## Ni/Si-terminated NiSi(111) with adsorbed SiHF3
r2SCAN+rVV10//rev-vdW-DF2 results
remark: the same calculation in rev-vdW-DF2 missed its lab check on binding energies
harmonic free energy of adsorption at 10 Pa and 200 °C: 0.82 eV
harmonic free energy of adsorption at 10 Pa and 300 °C: 1.03 eV
harmonic free energy of adsorption at 10 Pa and 400 °C: 1.24 eV

## Mo(CO)6* on Mo(110)
RPBE//rev-vdW-DF2 results
remark: the same calculation in rev-vdW-DF2 missed its lab check on binding energies
harmonic free energy of adsorption at 10 Pa and 200 °C: -0.62 eV
harmonic free energy of adsorption at 10 Pa and 300 °C: -0.30 eV
harmonic free energy of adsorption at 10 Pa and 400 °C: 0.02 eV